Computed values

- a-In-Ga-O (cation ratio In:Ga = 1:2), Ga atom (neighbours O at 1.84, 1.85, 1.88, 1.95 and 2.07 Å; nearest metal Ga at 2.84 Å), no defects, quench #4: LAK ΔSCF on r²SCAN geometries (remark: not checked against measurements; a learned potential made the glass) core-level Ga 2p binding-energy shift (relative to its element's mean in the defect-free film) -0.19 eV